α-cristobalite SiO2(101) with 4.9 single silanols per nm², F atom (bonded to Si of the surface) of reacted GeF4 (split into F3GeHO (with OH from the slab, with no bond to the surface) and F (on Si)), coverage 0.61 per nm² by r²SCAN on r²SCAN+rVV10 geometries (remark: other products may be lower) => net Bader charge of the fluorine atom in the ground state -0.85 e, F Bader charge (core-hole state, incl. hole charge) -0.02 e, number of electrons gained by the adsorbate on core-hole formation from Bader analysis, which overestimates the charge transfer 0.16
cubic W [Im-3m, #229], interstitial F, most stable site, F next to 4 W by DFT (r2SCAN) => F Bader charge -0.84 e, F Bader volume 6.9 Å³